Computed values

With r2SCAN, we obtain for La2ScAlO6 (P-6m2) a density of 4.198 g/cm³, a mean distance to the nearest neighbour of 2.136 Å, a lattice constant a of 5.892 Å, a lattice constant c of 5.865 Å and a mean distance from the Al site to its 6 nearest neighbours of 2.060 Å.
Calculations on HfV2B6 (P6/mmm) with r2SCAN yield a density of 7.465 g/cm³, a mean distance to the nearest neighbour of 1.922 Å, a lattice constant a of 5.265 Å, a lattice constant c of 3.199 Å and a mean distance from the V site to its 12 nearest neighbours of 2.364 Å.